| Compound | Space group | Case | Theory | Remark | Result |
|---|---|---|---|---|---|
| anatase (titania) | - | Si_Ti defect | DD-RSH-CAM | this charge state isn't settled | nearest-neighbour Si–O distance, charge state +4 1.62 angstrom; Δr(Si) from the lattice site, q = +4 0.59 angstrom; nearest-neighbour Si–O distance, charge state +3 1.63 angstrom; Δr(Si) from the lattice site, q = +3 0.57 angstrom; nearest-neighbour Si–O distance, charge state +2 1.64 angstrom; Δr(Si) from the lattice site, q = +2 0.45 angstrom |
| hafnium zirconate | Cmmm | Si_Zr defect | DD-RSH-CAM | this charge state isn't settled | nearest-neighbour Si–O distance, charge state -1 1.81 angstrom; Δr(Si) from the lattice site, q = -1 0.05 angstrom; nearest-neighbour Si–O distance, charge state -2 1.81 angstrom; Δr(Si) from the lattice site, q = -2 0.48 angstrom |